Calculated properties

1. Pd8Ag2Bi (C2/m): r2SCAN bare Drude plasma energy 3.74 eV, minimum unscreened plasma energy over polarizations 3.20 eV, plasmonic quality factor −ε_1/ε_2 at 633 nm 0.42, α_s (opaque sample) 35 %, visible light transmittance of a 10 nm film 24 %, width of the hyperbolic frequency range 0.00 eV
2. CrPSe3 (No. 62): r²SCAN+rVV10 electron DOS effective mass 0.70 m0, electron effective density of states (Nc) at 300 K 1.5e+19 cm⁻³, energy offset of the next same-spin conduction band 0.00 eV, energy distance to the bottom of the conduction band of opposite spin 0.04 eV, hole effective mass m_h* 0.96 m0, density of states effective mass of holes 0.89 m0
3. Sc2ZrZn (P4/mmm): r2SCAN imaginary part of the interband dielectric function at 0.5 eV 74, imaginary part of the interband dielectric function at 0.75 eV 51, imaginary part of the interband dielectric function at 1 eV 45, imaginary part of the interband dielectric function at 1.25 eV 26, imaginary part of the interband dielectric function at 1.5 eV 17, imaginary part of the interband dielectric function at 2 eV 17
4. EuNa5P4Ta (No. 9): r2SCAN hull distance 0.0 meV/atom, cohesive energy 3.43 eV atom⁻¹, calculated density 3.52 g/cm3, heat of formation with spin-orbit effects included -0.786 eV atom⁻¹
5. Au5InZn (No. 63): r2SCAN density of states at the Fermi level with spin-orbit coupling 0.26 per eV per atom
6. FrKAt2 (R-3m): r²SCAN with spin–orbit coupling valence-band spin splitting 0.00 meV, valence-band spin-splitting strength α_v 0.00 eV Å, spin splitting of the conduction band 0.00 meV, conduction-band spin-splitting constant α 0.00 eV Å
7. B4Fe4Hf (No. 137): r2SCAN ħω_p 1.59 eV, RMS Fermi velocity 1.76 ×10⁵ m/s, λ × ρ_0 38.4 ×10⁻¹⁶ Ω m², lowest plasma frequency ω_p 1.17 eV, maximum Drude plasma frequency 1.76 eV, resistivity–mean free path product along the best axis 33.3 ×10⁻¹⁶ Ω m²
8. C6H18I2N2 (No. 14): r²SCAN+rVV10 shortest H–N bond length 1.03 Å, shortest C–H bond length 1.09 Å, shortest H–I bond length 2.56 Å